DFT results

formula	space group	case	theory	remark	result
Co(CO)3(NO)* ⟶ Co(CO)3* + NO* on Al/Co-terminated CoAl(110) with a CH3 areal density of 4.4 per nm²	-	lateral cell area: 0.91 nm²	harmonic transition-state theory on RPBE//rev-vdW-DF2	the barrier may be too high, as the path starts above the reactants' lowest state; the saddle has no imaginary mode on a rigid slab; the layer rearranges into a higher form than its reference, and a lower one may exist; may be too fast, as any rise to the separated fragments isn't counted	log10 of the reactive sticking probability at 300 °C, assuming no blocking by the layer -8.3
rutile TiO2	P42/mnm	substitutional Os impurity at the Ti site, charge 0, spin 1, about D2h symmetry, nucleus: O with 1 Os at 1.95 Å and 2 Ti at 2.00 Å, 1.95 Å from the atom with the most spin, mean of 2 alike	r2SCAN on HSE06 geometries	in a test radical the isotropic part was over 25% off the all-electron value	¹⁷O isotropic hyperfine coupling constant -5.46 MHz; ¹⁷O dipolar hyperfine coupling T (A∥ = a_iso + 2T) 3.85 MHz
a-SiO2/a-InGaZnO4 stack	-	O atom (bonded to 2 Ga at 1.82 to 1.88 Å and 1 Zn at 1.94 Å; 2.8 Å from the defect's centre; 5.6 Å into the amorphous InGaZnO4 from the interface) at an O vacancy with added F (charge +1; 6.4 Å into the amorphous InGaZnO4 from the interface) in a stack	PBEsol ΔSCF on HSE06 geometries	atoms' shifts narrowly missed their lab check; one small model of the interface	defect-induced shift in the O 1s binding energy of the same atom 0.74 eV; initial-state term of ΔEB(O 1s) relative to the same atom in the defect-free model 0.64 eV; screening part of the defect-induced O 1s core-level shift (same atom, with vs. without the defect) 0.10 eV
additional Ni atom in organosilicate glass (SiCOH) with a 25% fraction of CH2 bridging groups	-	net charge +1, mean of the cells	PBEsol on r2SCAN geometries	not checked against measurements; the glass is a bond-switching model; an electronic state is unsure	Em (10 Å, from lowest-energy site) 0.92 eV
α-quartz GeO2	-	Ge vacancy, overall spin moment 1 μB when the defect charge is -3, 0 μB when it is -4	r²SCAN	one charge is never the lowest (negative U); an unsure charge correction; one vibration describes it poorly; from an extrapolated curve; such barriers missed their lab check, and real ones can be far lower	Marcus barrier for conduction-band electron capture by the -3 charge state 0.04 eV; Eb,p (classical, CC diagram, q = -4 before capture) 1.79 eV; Marcus barrier for hole capture in charge state -4 0.54 eV
an O vacancy near the interface of SiO2 on the polar faces of 4H-SiC (model 3)	-	3.2 Å into the amorphous SiO2 from interface 1, the Si face, (0001), of 4H-SiC against SiO2, at a site bonded to 2 Si	HISS	one site in one model; a metastable level in HSE06; the same calculation in HSE06 missed its lab check	+2/+1 trap level above the valence band edge of 4H-SiC 1.07 eV
zinc-blende InP	F-43m	P-P pair (P_{In}–P_{In}), charge +2, Cs symmetry, local vibrational mode: the 7th highest of 12 found about its light atoms, mostly of atoms other than the defect's P and P, in a phonon gap	r²SCAN	the defect has a further local mode, which wasn't calculated; further local modes may be missing; may depend on the cell's size and k-points	modal kinetic energy fraction (one P at 2.25 Å from the defect P) 0.32; modal kinetic energy fraction (one P at 2.23 Å from the defect P) 0.28; fraction of the mode's kinetic energy on one P atom 2.28 Å from the defect P (larger fraction of 2 such atoms) 0.13; mode localisation by kinetic energy fraction on the more weakly participating of 2 P neighbours 2.28 Å from the defect's P 0.13
Ru substituted on the Al sublattice at the Al-terminated θ-CuAl2(001) ‖ O-terminated α-quartz SiO2(0001) coincidence interface	-	lowest-energy site, one solute atom per 1.08 nm², 3:5 surface unit cell match, twist angle 15°, SiO2 strain 3.5% and -0.4%	r²SCAN	an idealized interface, with no sites tried inside the SiO2; the partner has distorted; a lower, rearranged form isn't counted	minimum Ru-Al distance from the solute 2.36 Å; minimum Ru-Cu distance from the solute 2.83 Å; Voronoi volume of the Ru solute 14.3 Å^3